Calculated properties

## amorphous SiO2 with 4.1 F per nm², reaction HfCl4 → HfCl3* + Cl* (opening one of the surface's Si-O bonds), 1.45 nm² cell, gas at 10 Pa
transition-state theory on rev-vdW-DF2//r2SCAN+rVV10 results
remark: this method missed its lab check on sticking probabilities; one patch of a glass that a learned potential made; the product can fall back, so it assumes a further step that takes 1 s; the slab has a lower form; with estimated vibrations
log10 of the net rate per site in s⁻¹ at 150 °C, ignoring competing reactions: -9.6
log10 of the net rate per site in s⁻¹ at 250 °C, ignoring competing reactions: -9.6
log10 of the net rate per site in s⁻¹ at 350 °C, ignoring competing reactions: -10.2
log10 of the net rate per site in s⁻¹ at 450 °C, ignoring competing reactions: -10.6